DFT results

Within r²SCAN, YMg14Ga (P-6m2) is found to have a bandwidth of hyperbolic dispersion of 0.00 eV and a mean ε2 over 800–2500 nm (interband only, no Drude term) of 78.

Sc4Pd2AuIn (No. 166) was studied in r²SCAN, where its bandwidth of hyperbolic dispersion equals 0.00 eV and its mean ε2 over 800–2500 nm (interband only, no Drude term) equals 29.

Within r²SCAN, SrLa2In3 (No. 123) is found to have a bandwidth of hyperbolic dispersion of 0.00 eV and a mean ε2 over 800–2500 nm (interband only, no Drude term) of 35.

Within r²SCAN, BaCu4SbAs2 (No. 123) is found to have a bandwidth of hyperbolic dispersion of 0.00 eV and a mean ε2 over 800–2500 nm (interband only, no Drude term) of 23.

Within r2SCAN+rVV10, GaBi (No. 69) is found to have a bandwidth of hyperbolic dispersion of 0.00 eV and a mean ε2 over 800–2500 nm (interband only, no Drude term) of 60.

Within r²SCAN, TaCu5Zn4 (P4/mmm) is found to have a bandwidth of hyperbolic dispersion of 0.00 eV and a mean ε2 over 800–2500 nm (interband only, no Drude term) of 35.

Within r²SCAN, Ca2Mg5Zn2Al (No. 127) is found to have a bandwidth of hyperbolic dispersion of 0.00 eV and a mean ε2 over 800–2500 nm (interband only, no Drude term) of 56.

FeRh2Pd (No. 166) was studied in r²SCAN, where its bandwidth of hyperbolic dispersion equals 0.00 eV and its mean ε2 over 800–2500 nm (interband only, no Drude term) equals 65.

AgGa4Sn (No. 12) was studied in r²SCAN, where its bandwidth of hyperbolic dispersion equals 0.00 eV and its mean ε2 over 800–2500 nm (interband only, no Drude term) equals 78.

Within r²SCAN, CaNiZn (No. 12) is found to have a bandwidth of hyperbolic dispersion of 0.00 eV and a mean ε2 over 800–2500 nm (interband only, no Drude term) of 32.

Within r2SCAN+rVV10, Ba3Y3ScSe8 (R-3m) is found to have a bandwidth of hyperbolic dispersion of 0.00 eV and a mean ε2 over 800–2500 nm (interband only, no Drude term) of 2.0.

Ba3Cu2Ag4 (No. 12) was studied in r²SCAN, where its bandwidth of hyperbolic dispersion equals 0.00 eV and its mean ε2 over 800–2500 nm (interband only, no Drude term) equals 22.